We ran PBEsol on InCd₂NaS₄ (space group I-42m) and found that its energy of formation is -0.7 eV/atom.

When CuCoAgTi (space group Pmmm) is calculated with PBEsol, the energy of formation is 0.0 eV/atom.